Simulation summary

ordered GeS₀.₅Se₀.₅ (space group Pmc2₁, No. 26), 2D slab, 2 monolayers by rev-vdW-DF2 (remark: doubtful) => electron affinity (EA) 3.79 eV
palladium diarsenide (space group Pa3̄, No. 205), neutral O in an interstitial position, 24-site supercell, μ_Pd at the Pd-rich limit by GGA-PBE (remark: doubtful: it includes the strain energy of another functional's geometry) => ΔE_f 1.05 eV